B2Nb2Ta in P4/mbm / DFT (r2SCAN) / current spin polarization P (majority minus minority) 0.00 % / ωp,min over all directions 4.12 eV / largest principal value of the plasma frequency tensor 5.47 eV / ρ × λ 15.2 10⁻¹⁶ Ω m² / ρλ along the best axis 11.2 10⁻¹⁶ Ω m² / ρλ along the worst axis 18.4 10⁻¹⁶ Ω m²
PPd in P63/mmc / DFT (r2SCAN) / current spin polarization P (majority minus minority) 0.00 % / ωp,min over all directions 5.62 eV / largest principal value of the plasma frequency tensor 7.59 eV / ρ × λ 10.0 10⁻¹⁶ Ω m² / ρλ along the best axis 6.9 10⁻¹⁶ Ω m² / ρλ along the worst axis 13.0 10⁻¹⁶ Ω m²
KO12Sr3Ta2Ti2 in P4/mmm / DFT (r2SCAN) / current spin polarization P (majority minus minority) 0.00 % / ωp,min over all directions 1.98 eV / largest principal value of the plasma frequency tensor 2.72 eV / ρ × λ 31.8 10⁻¹⁶ Ω m² / ρλ along the best axis 28.0 10⁻¹⁶ Ω m² / ρλ along the worst axis 43.7 10⁻¹⁶ Ω m²
GeAs4 in R-3m / DFT (r2SCAN) / current spin polarization P (majority minus minority) 0.00 % / ωp,min over all directions 10.75 eV / largest principal value of the plasma frequency tensor 10.96 eV / ρ × λ 6.4 10⁻¹⁶ Ω m² / ρλ along the best axis 6.3 10⁻¹⁶ Ω m² / ρλ along the worst axis 6.5 10⁻¹⁶ Ω m²
Mo3Sc4 in R-3 / DFT (r2SCAN) / current spin polarization P (majority minus minority) 0.00 % / ωp,min over all directions 1.48 eV / largest principal value of the plasma frequency tensor 1.72 eV / ρ × λ 35.4 10⁻¹⁶ Ω m² / ρλ along the best axis 30.8 10⁻¹⁶ Ω m² / ρλ along the worst axis 38.2 10⁻¹⁶ Ω m²
Cd3In in R-3m / r2SCAN+rVV10 / current spin polarization P (majority minus minority) 0.00 % / rms Fermi velocity 14.03 10⁵ m/s / ωp,min over all directions 7.32 eV / ρ × λ 10.0 10⁻¹⁶ Ω m² / ρλ along the best axis 9.0 10⁻¹⁶ Ω m² / ρλ along the worst axis 12.8 10⁻¹⁶ Ω m²
CrP in P-6m2 / DFT (r2SCAN) / current spin polarization P (majority minus minority) 0.00 % / ωp,min over all directions 4.25 eV / largest principal value of the plasma frequency tensor 4.58 eV / ρ × λ 11.6 10⁻¹⁶ Ω m² / ρλ along the best axis 10.9 10⁻¹⁶ Ω m² / ρλ along the worst axis 12.0 10⁻¹⁶ Ω m²
LiTi3S4 in P-3m1 / DFT (r2SCAN) / current spin polarization P (majority minus minority) 0.00 % / ωp,min over all directions 1.22 eV / largest principal value of the plasma frequency tensor 2.26 eV / ρ × λ 28.0 10⁻¹⁶ Ω m² / ρλ along the best axis 21.9 10⁻¹⁶ Ω m² / ρλ along the worst axis 62.1 10⁻¹⁶ Ω m²
InTe3 in Im-3m / r2SCAN+rVV10 / current spin polarization P (majority minus minority) 0.00 % / rms Fermi velocity 12.46 10⁵ m/s / ωp,min over all directions 7.36 eV / ρ × λ 12.1 10⁻¹⁶ Ω m² / ρλ along the best axis 12.1 10⁻¹⁶ Ω m² / ρλ along the worst axis 12.1 10⁻¹⁶ Ω m²
Ba3Ca4Li in R-3m / DFT (r2SCAN) / current spin polarization P (majority minus minority) 0.00 % / ωp,min over all directions 1.73 eV / largest principal value of the plasma frequency tensor 1.97 eV / ρ × λ 36.4 10⁻¹⁶ Ω m² / ρλ along the best axis 31.5 10⁻¹⁶ Ω m² / ρλ along the worst axis 39.5 10⁻¹⁶ Ω m²
HfOs2 Laves phase / DFT (r2SCAN) / current spin polarization P (majority minus minority) 0.00 % / ωp,min over all directions 2.54 eV / largest principal value of the plasma frequency tensor 3.63 eV / ρ × λ 16.1 10⁻¹⁶ Ω m² / ρλ along the best axis 11.2 10⁻¹⁶ Ω m² / ρλ along the worst axis 20.7 10⁻¹⁶ Ω m²
As2InSn2 in R-3m / DFT (r2SCAN) / current spin polarization P (majority minus minority) 0.00 % / ωp,min over all directions 4.09 eV / largest principal value of the plasma frequency tensor 5.54 eV / ρ × λ 18.7 10⁻¹⁶ Ω m² / ρλ along the best axis 16.2 10⁻¹⁶ Ω m² / ρλ along the worst axis 27.4 10⁻¹⁶ Ω m²
HScY in P63/mmc / DFT (r2SCAN) / current spin polarization P (majority minus minority) 14 % / ωp,min over all directions 2.11 eV / largest principal value of the plasma frequency tensor 3.00 eV / ρ × λ 19.2 10⁻¹⁶ Ω m² / ρλ along the best axis 16.0 10⁻¹⁶ Ω m² / ρλ along the worst axis 31.5 10⁻¹⁶ Ω m²
Sr2MgSbO6 in Fm-3m / DFT (r2SCAN) / current spin polarization P (majority minus minority) -100 % / ωp,min over all directions 1.94 eV / largest principal value of the plasma frequency tensor 1.94 eV / ρ × λ 30.7 10⁻¹⁶ Ω m² / ρλ along the best axis 30.7 10⁻¹⁶ Ω m² / ρλ along the worst axis 30.7 10⁻¹⁶ Ω m²
AlCu4Zn5 in P4/m / DFT (r2SCAN) / current spin polarization P (majority minus minority) 0.00 % / ωp,min over all directions 7.76 eV / largest principal value of the plasma frequency tensor 8.31 eV / ρ × λ 10.2 10⁻¹⁶ Ω m² / ρλ along the best axis 10.0 10⁻¹⁶ Ω m² / ρλ along the worst axis 10.8 10⁻¹⁶ Ω m²
1T'-TaTe2 in C2/m / r2SCAN+rVV10 / current spin polarization P (majority minus minority) 0.00 % / rms Fermi velocity 3.97 10⁵ m/s / ωp,min over all directions 1.40 eV / ρ × λ 39.7 10⁻¹⁶ Ω m² / ρλ along the best axis 19.3 10⁻¹⁶ Ω m² / ρλ along the worst axis 88.5 10⁻¹⁶ Ω m²